Q: What does r2SCAN+rVV10 give for a surface Hf atom (bonded to 6 O; 1.7 Å below the adsorbate-free surface's top heavy atom; one of 3 alike) beside reacted SiH2 (turned into H3OSi (with OH from the slab, on O)) on HfO2 (amorphous, 6.7 surface OH per nm²) (coverage 0.84 per nm²) (remark: one small patch, and a learned potential made the glass; other products may be lower)?
A: The shortest bond length Hf-O is 2.02 Å and the longest bond length Hf-O is 2.37 Å.